First-principles data

r2SCAN meta-GGA gives Ag4SiGeS6 (space group Cm, monoclinic) a cell parameter a of 7.034 angstrom, a lattice parameter b of 11.67 angstrom, a unit-cell parameter c of 6.365 angstrom, a volumetric mass density of 4.605 g/cm^3, a mean nearest-neighbour distance of 2.269 angstrom and a lattice angle β of the conventional cell of 91.02 °.

GLLB-SC gives KAg3ZrSe2S2 (space group Cmm2) (+1% biaxial strain in the (001) plane) a harmonic average of the effective mass of holes over crystal directions of 0.887 m_0.

r2SCAN meta-GGA gives Ba4AgGaO6 (space group Cmcm, orthorhombic) (at 20 GPa) a mean atomic volume of 15.1 Å3/atom.

DFT (PBEsol) predicts that Pu (space group I4/mmm, tetragonal) has a S-wave velocity of the polycrystalline material of 1.135 km s⁻¹ and an elastic-constant Debye temperature T_D of 139.7 K. Experiment gives Pu (alpha, P21/m) a transverse speed of sound of 1.49 km/s (298 K). Experiment gives Pu (α, P21/m) a Debye temperature of 175 K (calorimetric, high-temperature value, from half the Debye temperature up to it).

DFT (PBEsol) predicts that LaYSbBi (space group R3m) (+2% uniaxial strain along [11-20]) has a mean atomic volume of 32.1 Å3/atom.

r2SCAN meta-GGA gives zinc-blende SiGe (space group F-43m, cubic) (remark: doubtful: two programs disagree under PBEsol) a relative energy E_rel (reference: P4322 ordering) of 4.402 meV atom⁻¹.

HSE06 hybrid DFT predicts that CoGe (space group F-43m) has a density of states within about 0.2 eV of the Fermi energy of 0.377 states/eV per atom and a Fermi velocity averaged over the Fermi surface of 7.335 10⁵ m/s.

HSE06+D3 predicts that kawazulite (Bi2Te2Se) ([1-100] axis strained uniaxially by -0.75%) has a mean atomic volume of 32.5 Å3/atom.

r2SCAN meta-GGA gives a sheet of AmOBr (+2.25% biaxial strain in its plane) a maximum site-projected spin moment of 5.447 Bohr magnetons, a strain energy per atom of 9.540 meV atom⁻¹ and a mean in-plane 2D stress (positive = tensile) of 2.550 N/m.

HSE06 hybrid DFT gives Ta5Ti3 (space group Im-3m) (on the lattice of Ta5W3) a calculated VBM–CBM gap of 0.00 eV.

PET-OMAD-S (machine-learned potential) gives Pt6GeSi2 (space group Fmmm, orthorhombic) a VRH shear modulus G of 49.25 GPa, a Young's modulus (Voigt–Reuss–Hill average) of 137.0 GPa, a Poisson's ratio (Hill) of 0.390, a polycrystalline longitudinal elastic wave velocity v_l of 4.227 km s⁻¹, a S-wave velocity of the polycrystalline material of 1.792 km s⁻¹ and an elastic-constant Debye temperature T_D of 241.2 K.

HSE06 hybrid DFT gives ScPt5P (space group P4/mmm, tetragonal) a lowest zone-center optical phonon frequency (negative if imaginary) of 75.81 cm⁻¹.